Simulation summary

crystal & space group & theory & V/N [Å3/atom] \\
\hline
BaIn2Br4 & P21/m & r²SCAN+rVV10 & 33.2 \\